Computed values

Crystal & Space group & Theory & Result \\
\hline
Cd2Zn2S3Se & Amm2 & PBEsol & heat of formation -0.7 eV per atom \\
WReS$_3$Te & P3m1 & LDA & computed electronic band gap 0.0 eV \\